First-principles data

At the DFT-r2SCAN level, a silver-on-platinum substitution in Cs2PtH4 [No. 136] (1 in 4) shows a total spin magnetic moment of the cell of 1 Bohr magnetons and a maximum local spin moment of 0.184 Bohr magnetons.
According to HSE06+D3(BJ), a neutral vacant nitrogen site (site 1 of 3) in VS2N3Br2 [No. 2] (32-atom cell) has a total spin magnetic moment of the cell of 1 Bohr magnetons and a maximum local spin moment of 0.955 Bohr magnetons.
At the DFT-PBEsol level, a gold-on-silicon substitution in SiC2N4 [No. 224] (1 in 8) shows a total spin magnetic moment of the cell of 3 Bohr magnetons and a maximum local spin moment of 0.710 Bohr magnetons.
At the DFT-PBEsol level, an indium-on-titanium substitution in baddeleyite TiO2 (1 in 8) (remark: doubtful) shows a total spin magnetic moment of the cell of 0.468 Bohr magnetons and a maximum local spin moment of 0.066 Bohr magnetons.
At the DFT-PBEsol level, Al substituting for Ge in a sheet of GeS (1 in 16) shows a total spin magnetic moment of the cell of 1 Bohr magnetons and a maximum local spin moment of 0.170 Bohr magnetons.
At the r2SCAN+rVV10 level, a tantalum-on-vanadium substitution in Mg3VO4 [No. 65] (1 in 4) shows a total spin magnetic moment of the cell of 0.000 Bohr magnetons and a maximum local spin moment of 2.302 Bohr magnetons.
According to DFT-r2SCAN, Pb substituting for V (site 1 of 2) in Cs2NaVF6 [R-3m] (1 in 4) has a total spin magnetic moment of the cell of 5 Bohr magnetons and a maximum local spin moment of 1.599 Bohr magnetons.
At the PBEsol+D3(BJ) level, an indium-on-zinc substitution in Cu2ZnSiSe2Te2 [No. 5] (25% In) (remark: doubtful) shows a total spin magnetic moment of the cell of 0.167 Bohr magnetons and a maximum local spin moment of 0.046 Bohr magnetons.
At the TASK level, a zirconium-on-yttrium substitution in YAgS2 [No. 19] (25% Zr) shows a total spin magnetic moment of the cell of 1 Bohr magnetons and a maximum local spin moment of 0.557 Bohr magnetons.
At the DFT-r2SCAN level, a neutral V-on-Pd antisite in VPt6Pd [P4/mmm] (32-atom cell) (remark: doubtful) shows a total spin magnetic moment of the cell of 3.157 Bohr magnetons and a maximum local spin moment of 1.366 Bohr magnetons.
At the DFT (LDA) level, Au substituting for Ga in α-Ga2O3 [R-3c] (6.25% Au) shows a total spin magnetic moment of the cell of 2 Bohr magnetons and a maximum local spin moment of 0.850 Bohr magnetons.
According to r2SCAN+rVV10, Si substituting for N (site 4 of 5) in Sc3GaN4 [Pmmm] (12.5% Si) (remark: doubtful) has a total spin magnetic moment of the cell of 0.111 Bohr magnetons and a maximum local spin moment of 0.037 Bohr magnetons.